HgSTe4Zn4 (space group F222)
functional: CAM-B3LYP
median energy of optical excitations: 8.300 eV

CuPt5W4 (space group P4/mmm)
functional: DFT-r2SCAN
unit cell dimension a: 2.737 Å
unit-cell parameter c: 19.93 Å
theoretical density: 19.74 g/cm³
avg. NN distance rNN: 2.719 Å
separation of the closest pair of atoms: 2.684 Å

AuFe2Zr3 (101) surface (space group P4/mmm), 5.9 Å thick
functional: DFT-PBEsol
remark: doubtful
total magnetic moment per atom: 0.16 μB per atom

AuBa2P (11-20) surface (space group R3m), 4.6 Å thick
functional: DFT-PBEsol
CBM depth below vacuum: 1.94 eV